DFT results

A defect pair of a substitutional La impurity at the Hf site and a substitutional Nb impurity at the Hf site (LaHf–NbHf) in monoclinic HfO2 (space group P2_1/c, monoclinic) (lowest-energy configuration for each charge state) was studied in HSE06 (remark: the supercell may bias an open shell's anisotropy; its two charges lie on unlike sites or axes; not checked against measurements), where its (0/-1) charge transition level above the VBM at -1.5% hydrostatic volume change equals 4.045 eV, its (0/-1) charge transition level above the VBM at +1.5% hydrostatic volume change equals 3.983 eV, its thermodynamic transition level ε(0/-1) relative to the valence band maximum under +2% biaxial strain in the (001) plane equals 3.860 eV, its defect level E(0/-1) − E_v, uniaxially stressed along [100] to -1% strain equals 4.059 eV and its defect level E(0/-1) − E_v, uniaxially stressed along [100] to +1% strain equals 3.949 eV. Within HSE06, C on Si's site next to N on C's site in 4H-SiC (space group P63mc) (in its lowest form at each charge) (remark: not checked against measurements) is found to have a (+1/0) charge transition level above the VBM at -1.5% hydrostatic volume change of 1.775 eV, a (+1/0) charge transition level above the VBM at +1.5% hydrostatic volume change of 1.725 eV, a thermodynamic transition level ε(+1/0) relative to the valence band maximum under -2% biaxial strain in the (001) plane of 1.747 eV, a thermodynamic transition level ε(+1/0) relative to the valence band maximum under +2% biaxial strain in the (001) plane of 1.594 eV, a (+1/0) charge transition level above the VBM at -1% strain under uniaxial stress along [100], most favorable defect orientation of 1.680 eV and a (+1/0) charge transition level above the VBM at +1% strain under uniaxial stress along [100], most favorable defect orientation of 1.692 eV. Within HSE06, a defect pair of a substitutional Ta impurity at the Hf site and H at an interstitial site (Ta_Hf–H_i) in ordered Hf0.5Zr0.5O2 (space group Pc, monoclinic) (chemically ordered alloy, most stable configuration at every charge state) (remark: the supercell may bias an open shell's anisotropy; not checked against measurements) is found to have a (-1/-2) charge transition level above the VBM at -1.5% hydrostatic volume change of 4.982 eV, a (-1/-2) charge transition level above the VBM at +1.5% hydrostatic volume change of 4.888 eV, a thermodynamic transition level ε(-1/-2) relative to the valence band maximum under -2% biaxial strain in the (001) plane of 5.067 eV, a defect level E(-1/-2) − E_v, uniaxially stressed along [100] to -1% strain of 4.932 eV and a defect level E(-1/-2) − E_v, uniaxially stressed along [100] to +1% strain of 4.925 eV. Within HSE06, a defect pair of a substitutional Zr impurity at the Al site and a substitutional Zr impurity at the Al site (ZrAl–ZrAl) in sapphire (Al2O3) (lowest-energy configuration for each charge state) (remark: the spin is unsure; the supercell may bias an open shell's anisotropy; its two charges lie on unlike sites or axes; not checked against measurements) is found to have a (0/-1) charge transition level above the VBM at -1.5% hydrostatic volume change of 6.678 eV, a (0/-1) charge transition level above the VBM at +1.5% hydrostatic volume change of 6.517 eV, a thermodynamic transition level ε(0/-1) relative to the valence band maximum under -2% biaxial strain in the (001) plane of 6.328 eV, a thermodynamic transition level ε(0/-1) relative to the valence band maximum under +2% biaxial strain in the (001) plane of 6.611 eV, a (0/-1) charge transition level above the VBM at -1% strain under uniaxial stress along [100], most favorable defect orientation of 6.531 eV and a (0/-1) charge transition level above the VBM at +1% strain under uniaxial stress along [100], most favorable defect orientation of 6.554 eV. Within HSE06, a defect pair of a substitutional Ca impurity at the Y site and a substitutional Zr impurity at the Y site (CaY–ZrY) in C-type Y2O3 (lowest-energy configuration for each charge state) (remark: the supercell may bias an open shell's anisotropy; not checked against measurements) is found to have a (0/-1) charge transition level above the VBM at -1.5% hydrostatic volume change of 5.473 eV, a (0/-1) charge transition level above the VBM at +1.5% hydrostatic volume change of 5.398 eV, a charge transition level ε(0/-1) relative to the VBM at -2% biaxial strain in the (001) plane, most favorable defect orientation of 5.449 eV, a charge transition level ε(0/-1) relative to the VBM at +2% biaxial strain in the (001) plane, most favorable defect orientation of 5.322 eV, a (0/-1) charge transition level above the VBM at -1% strain under uniaxial stress along [110], most favorable defect orientation of 5.437 eV and a (0/-1) charge transition level above the VBM at +1% strain under uniaxial stress along [110], most favorable defect orientation of 5.413 eV. A defect pair of a substitutional N impurity at the O site and a substitutional Sc impurity at the Mg site (NO–ScMg) in rock-salt MgO (lowest-energy configuration for each charge state) was studied in HSE06 (remark: the supercell may bias an open shell's anisotropy; not checked against measurements), where its (+1/0) charge transition level above the VBM at -1.5% hydrostatic volume change equals 1.499 eV, its (+1/0) charge transition level above the VBM at +1.5% hydrostatic volume change equals 1.517 eV, its charge transition level ε(+1/0) relative to the VBM at -2% biaxial strain in the (001) plane, most favorable defect orientation equals 1.446 eV, its charge transition level ε(+1/0) relative to the VBM at +2% biaxial strain in the (001) plane, most favorable defect orientation equals 1.502 eV, its (+1/0) charge transition level above the VBM at -1% strain under uniaxial stress along [110], most favorable defect orientation equals 1.508 eV and its (+1/0) charge transition level above the VBM at +1% strain under uniaxial stress along [110], most favorable defect orientation equals 1.494 eV. Au on Ga's site in zinc-blende GaP (space group F-43m) (in its lowest form at each charge) was studied in HSE06 (remark: the spin is unsure; not checked against measurements), where its (0/-1) charge transition level above the VBM at -1.5% hydrostatic volume change equals 0.554 eV, its (0/-1) charge transition level above the VBM at +1.5% hydrostatic volume change equals 0.558 eV, its charge transition level ε(0/-1) relative to the VBM at -2% biaxial strain in the (001) plane, most favorable defect orientation equals 0.527 eV, its charge transition level ε(0/-1) relative to the VBM at +2% biaxial strain in the (001) plane, most favorable defect orientation equals 0.357 eV, its (0/-1) charge transition level above the VBM at -1% strain under uniaxial stress along [110], most favorable defect orientation equals 0.471 eV and its (0/-1) charge transition level above the VBM at +1% strain under uniaxial stress along [110], most favorable defect orientation equals 0.543 eV.